Calculated properties

Crystal; Space group; Case; expt.; Theory; Remark; Result
Si3C; P-4m2; neutral missing Si atom (V(Si)) (next to 4 Si), supercell size: 32 atoms, chemical potential limit: C-rich; -; r2SCAN meta-GGA; -; defect formation energy -0.34 eV
RbLiO; P63/mmc; (11-20) surface, 3.4 Å film; -; PBE+D3(BJ); -; theoretical smallest direct gap 0.724 eV
HfTaSi; Pnma; (010) surface, 5.4 Å film; -; PET-MAD-S 1.6 (machine-learned potential); -; surface energy 2.78 J/m²
Ni3Pb2S2; R-3m; -; a = 5.576, c = 13.658 Å (shandite (β), 298 K); DFT (PBEsol); -; "lattice constant a 5.559 Å; lattice constant c 13.52 Å"
Ge3SnSi2N8; P1; -; -; PET-MAD-S 1.6 (machine-learned potential); -; "longitudinal speed of sound in a polycrystal 8.188 km/s; transverse speed of sound in a polycrystal 4.450 km/s; elastic Debye temperature 659.5 K"
rutile MgF2; P42/mnm; (001) surface, 9.3 Å film; -; DFT (PBE); -; "mean distance to the nearest neighbour 1.940 Å; distance between the film's outermost nuclei 7.806 Å; shortest distance between two atoms 1.892 Å"
HfZrSe4; I-4m2; (100) surface, 10.5 Å film; -; DFT (PBEsol); -; "mean distance to the nearest neighbour 2.543 Å; distance between the film's outermost nuclei 8.776 Å; shortest distance between two atoms 2.473 Å"
CuAu-ordered In0.5Ga0.5Sb; -; -; -; PET-MAD-S 1.6+D3(BJ) (machine-learned potential); -; volume 31.4 Å³ per atom
Ir-Pt-Au compound IrPtAu2; P-6m2; (11-20) surface plane, 4.1 Å thick layer; -; DFT-LDA; doubtful; density of states within about 0.2 eV of the Fermi level 1.312 states/eV per atom
HfSi2; Fddd; -; -; DFT (PBE); -; "lattice constant a 5.056 Å; lattice constant b 8.619 Å; lattice constant c 8.917 Å"
Li2SnN2 (lithium tin nitride); P-3m1; (11-20) surface plane, 4.9 Å thick layer; -; r2SCAN meta-GGA; -; electron affinity 3.65 eV
SrPtAs; P63/mmc; neutral Sr vacancy, 24-atom cell; -; r2SCAN meta-GGA; -; "mean outward shift of the defect site's first shell of neighbours 0.001 Å; largest shift of a host atom 0.044 Å"